Computed values

Within r²SCAN, rhombohedral LiZn4P3 in R-3m is found to have a ⟨V_Bader⟩(Li) of 3.9 Å3, a ⟨V_Bader⟩(Zn) of 14.3 Å3 and a ⟨V_Bader⟩(P) of 26.0 Å3.